First-principles data

- clean (111) surface of platinum in comparison with amorphous SiO2 bearing 4.1 OH per square nanometer, initial uptake of HfCl4 after the inhibitor acetylacetone (enol) (100 Pa; a layer with a one-molecule gap in each cell wherever it stays), under 10 Pa of precursor: transition-state theory on optB88-vdW//r2SCAN+rVV10 (no better than guessing on published processes) (remark: r2SCAN+rVV10 missed its lab check on sticking probabilities; first steps on ideal surfaces, not a film's selectivity; one patch of a glass that a learned potential made; the limits are for a further step that takes 1 s or no time; the slab has a lower form; this approach missed its lab check on selectivity; uptake on Pt(111) may be too high) lower limit of log10 r_uptake(Pt(111)) − log10 r_uptake(SiO2) at 250 °C -3.6, lower limit of log10 r_uptake(Pt(111)) − log10 r_uptake(SiO2) at 350 °C -5.6, upper limit of the log10 uptake-rate ratio Pt(111)/SiO2 at 250 °C 0.0, upper limit of the log10 uptake-rate ratio Pt(111)/SiO2 at 350 °C 0.1